With r²SCAN + T-matrix and Boltzmann transport, we obtain for interstitial Ar in diamond cubic Si in Fd-3m (neutral, 1e20 defects/cm³) (remark: this method missed its lab check) an avg. phonon-defect relaxation rate 1/τ_def (f = 1 THz) of 0.13 ns⁻¹, an avg. phonon-defect relaxation rate 1/τ_def (f = 1.5 THz) of 0.77 ns⁻¹, an avg. phonon-defect relaxation rate 1/τ_def (f = 2 THz) of 3.2 ns⁻¹, an avg. phonon-defect relaxation rate 1/τ_def (f = 3 THz) of 47 ns⁻¹, an avg. phonon-defect relaxation rate 1/τ_def (f = 4 THz) of 120 ns⁻¹ and an avg. phonon-defect relaxation rate 1/τ_def (f = 6 THz) of 160 ns⁻¹.
Calculations on the Σ9 (111)/(-1-15)[1-10] asymmetric tilt grain boundary in rock-salt MgO with r²SCAN yield a largest interstitial void radius, measured to the nearest nucleus of 3.38 angstrom.
With rev-vdW-DF2//r²SCAN+rVV10, we obtain for the reaction H* + H* → H2(g) (recombinative desorption) at neighbouring atoms of two dimers in one row (Si-H and Si-H) on otherwise clean Si(001)-2×1, with one As atom in the nearest like top site that isn't bonded to the site (2.36 nm² cell) (remark: not checked against measurements; a bare dimer is flat rather than buckled in some state; includes a rearrangement after desorption) an energy needed to release the adsorbed product into the gas phase of -0.38 eV.
Calculations on H interstitial in amorphous InGaZnO₄ (168-atom cell, configuration 4, Fermi energy at the conduction band edge, ½H₂ reference) with HSE06 (remark: a learned potential made the glass; the activation energy is too high, to judge by measurements; the highest saddle's energy is only estimated) yield a formation energy of the most stable site plus percolation barrier for migration, charge +1 of 0.39 eV.
With HSE06//r²SCAN+rVV10, we obtain for a single Cl adatom on 1L-WSe₂ (remark: the same calculation in r2SCAN+rVV10 missed its lab check on barriers) an activation energy for adatom hopping along the easiest direction of 0.230 eV.
Calculations on a rearranged form of fluorinated rutile TiO2(110), with terminal F and bridging F, after replacing 5.2 O per nm² by 2 F each (1.15 nm² slab cell) with r²SCAN+rVV10 (remark: a rebuilt layer, which a real surface needn't reach; sensitive to the slab's thickness) yield an E_HOMO of the slab's top half (vs. vacuum level) of -9.60 eV and an E_LUMO − E_vac for the upper half of the slab of -6.26 eV.
With PBEsol, we obtain for Sr₅Ti₄O₁₃ (Ruddlesden-Popper) ((001) film at -3% biaxial strain, space group Ccce, the ideal Ruddlesden-Popper cell's axes a ≤ b) (remark: not checked against measurements) an a-axis lattice constant of 3.769 angstrom, a b-axis length of 3.769 angstrom, a lattice parameter c of 36.770 angstrom, a V per formula unit of 261.20 Å³ and a mean interoctahedral B–X–B bond angle of 167.7 °.
Calculations on antipolar orthorhombic (Pbca) HfO2 with Y on 12.5% of the cation sites, Ge on 6.25% of the cation sites and compensating vacancies on 3.12% of the O sites (stress-free, one quasi-random Hf26Y4Ge2O62 cell) with LDA (remark: not checked against measurements) yield a minimum pseudocubic lattice parameter of 5.007 angstrom, an intermediate edge length of the pseudocubic cell of 5.038 angstrom and a longest edge of the pseudocubic cell of 5.170 angstrom.
Calculations on the etch step (*Ge)SiF3 + HF(g) → *GeH + SiF4(g) (HF breaking the last Si-Ge back bond; once the site has reacted with 2 F2) on Si₀.₅Ge₀.₅(100)-(2×1) slab with every dimer atom bonded to a single F (Si site, starting bonds (Å): F 1.56, F 1.59, F 1.59, Ge 2.36, cell 1.22 nm²) with RPBE//r²SCAN+rVV10 (remark: not checked against measurements; one random arrangement of the alloy; other bonds change too) yield an energy of reaction between the separated reactants and the separated products of -1.69 eV, an energy change from the separated reactants to the products as adsorbed, desorption not included of -1.39 eV and an energy of the desorbed gaseous product relative to its adsorbed state of -0.31 eV.
With LDA, we obtain for TiO₂ (rutile) ((111) film strained 50% of the way to the lattice of SnO2, space group Cc, the ideal rutile cell's axes a ≤ b) (remark: not checked against measurements; the cell is polar, so this may be a frozen ferroelectric's response; undoped rutile TiO2 comes out much too soft) a P_ion (formal charges) of 14.7 μC cm⁻².
Calculations on the N-P pair (N_O–P_Si) in quartz (SiO₂) in P3₂21 (charge state +1, C1 symmetry) with RPBE at r²SCAN's lattice yield an average distance between the defect P atom and 3 neighboring O atoms of 1.558 angstrom and a length of the defect's N-P bond of 1.622 angstrom.
With PBEsol, we obtain for wurtzite ZnO with Ca on 16.7% of the cation sites (stress-free, one quasi-random Zn40Ca8O48 cell) (remark: the same calculation in r2SCAN+rVV10 missed its lab check) an electronic dielectric constant in the basal plane of 4.59 and an extraordinary component of the high-frequency dielectric tensor, E ∥ c of 4.66.
Calculations on Al adatom on freestanding monolayer 1T-SnSe₂ with HSE06 (remark: a carrier spreads over the cell; such sites, shapes and spins missed their lab check) yield a N_↑ − N_↓ (q = 0) of 1 μ_B, a nearest-neighbor Al–Se distance in charge state 0 of 2.38 angstrom and a Bader charge of the Al atom in charge state 0 of 2.12 e.
With r²SCAN+rVV10, we obtain for one hafnium atom on an unsupported 1T-phase SnS₂ monolayer with one sulfur vacancy on the upper side (remark: not checked against measurements; may not be converged; the highest hop lies on one face, not in the crossing; a lower state that displaces an atom of the sheet isn't counted) a penetration barrier through the sheet from the most stable site of 3.30 eV.
Calculations on the reaction [C6H5N]H* + Ru(EtCp)2 → [C6H5N]Ru(EtCp)* + EtCpH (Ru(EtCp)2 = bis(ethylcyclopentadienyl)ruthenium) at a full inhibitor layer of aniline (bound by aniline + OH* → C6H6N* + H2O; 4.5 per nm²), less one molecule per cell, on amorphous Al₂O₃ with 7.2×10¹⁴ OH/cm² (10 Pa gas pressure, 1.11 nm² cell) with transition-state theory on HSE06-D3(BJ)//r²SCAN+rVV10 (remark: not checked against measurements; a higher saddle may lie on the way; crowded by its periodic images; one patch of a glass that a learned potential made; the slab has a lower form; with estimated vibrations) yield an Arrhenius parameter Ea for the rate constant from the adsorbed state at 250 °C of 4.11 eV and a decadic logarithm of the rate coefficient in s⁻¹ for reaction out of the adsorbed state at 250 °C of -27.7.
With HSE06 on r²SCAN+rVV10 geometries, we obtain for the GaSe/Ga₂Se₃ heterobilayer with polar α-In₂Se₃-type Ga₂Se₃ (1×1 polar layer strained to the 1×1 GaSe lattice, with its polarization and tetrahedrally coordinated side toward the overlayer) (remark: not checked against measurements) an Ev(GaSe) − Ev(polar layer) of -0.915 eV and an energy of the highest GaSe valence state with respect to the vacuum underneath the polar layer of -7.485 eV.
Calculations on the (111) extrinsic stacking fault in BP in F-43m (with a periodicity of 50 Å) with TASK on r²SCAN geometries (remark: not checked against measurements; a shift away from the gap comes only from the repetition) yield a theoretical bandgap narrowing of 0.007 eV, a valence band maximum relative to that of the perfect crystal of 0.049 eV and a conduction band offset relative to the perfect crystal (positive upward) of 0.042 eV.
Calculations on chlorine on the Ru sublattice at the Σ3 (112)[1-10] symmetric tilt grain boundary in RuAl with the CsCl structure (1.15 solutes per nm² of boundary) with PBEsol (remark: not checked against measurements) yield a lowest segregation energy relative to the same kind of site in bulk RuAl (negative if bound) of -0.92 eV.
Calculations on gaseous AlMe2Br (name: bromodimethylaluminium) with ωB97M-V//ωB97X-D3(BJ) yield an Al 3p AO contribution to the excess-electron MO (optimized anion) of 45 %, an Al 3s AO contribution to the excess-electron MO (optimized anion) of 22 %, a C 2p AO contribution to the excess-electron MO (optimized anion) of 6 %, a Br 4p AO contribution to the excess-electron MO (optimized anion) of 6 %, a H 1s AO contribution to the excess-electron MO (optimized anion) of 6 % and a proportion of the added electron's orbital lying outside the occupied shells of the free atoms at the optimized anion geometry of 12 %.
Calculations on an ordered monolayer of the amine C12H27N (R-NH2 → RNH2*, R = dodecyl) on pristine (001) facet of monoclinic-phase WO₃ (2-molecule cell, 3.69 molecules/nm²) with r²SCAN+rVV10 on rev-vdW-DF2 geometries (remark: not checked against measurements) yield an average reaction energy per adsorbate (uncoated surface and gas as reference, negative = favourable) of -2.55 eV.
Calculations on the fcc Cu(111) / 12 H atoms per nm² / fcc Cu(111) junction (listed from the bottom up, close-packed rows parallel, the two leads aligned) with r²SCAN (remark: this method missed its lab check; an idealized interface) yield an interface-stack work of separation, weakest plane of 1.81 J/m^2.
Calculations on AlCl₃ on Al-terminated theta-phase CuAl₂(001) with a preadsorbed chlorine density of 8.2 × 10¹⁴ atoms/cm² (slab cell with a surface area of 1.46 nm²) with optB88-vdW//rev-vdW-DF2 (remark: the same calculation in rev-vdW-DF2 missed its lab check on clean surfaces; the surface itself rearranges; the layer rearranges into a higher form than its reference, and a lower one may exist; an adsorbed state may be short-lived) yield a ΔE_ads (negative for stable adsorption) of -0.52 eV and a coverage-induced change in adsorption energy from the clean surface (positive if weaker) of 1.41 eV.
With rev-vdW-DF2//r²SCAN+rVV10, we obtain for the reaction 1/2 Br2(g) → Br(surface) on initially bare NiSi(010), in the setting Pnma, whose b is the shortest axis, after adsorbing 7.1 Br per nm² (1.13 nm² cell) (remark: not checked against measurements; a rebuilt layer, which a real surface needn't reach; the starting surface has a lower form) an avg. reaction energy, zero to current coverage of -1.69 eV and an interval-averaged reaction energy (coverage from 3.5/nm² to the current coverage) of -1.51 eV.
Calculations on polar orthorhombic ZrO₂ (space group 29) with cation-site K at 6.25% and compensating O vacancies on 4.69% of the O sublattice (zero stress, single Zr₃₀K₂O₆₁ SQS, single domain, axis 1 ∥ long axis, axis 3 ∥ P (fluorite reference)) with r²SCAN+rVV10 (remark: not checked against measurements; a more distorted form of the stress-free polar phase is lower) yield a second-order elastic constant C11 of 336 GPa, a second-order elastic constant C22 of 310 GPa, a second-order elastic constant C33 of 317 GPa, a second-order elastic constant C23 of 108 GPa, a second-order elastic constant C13 of 105 GPa and a second-order elastic constant C12 of 130 GPa.